Crystal & Space group & Method & Average volume per atom [A^3/atom] \\
\hline
MgCdTe2 & P-4m2 & DFT (PBEsol) & 33.8 \\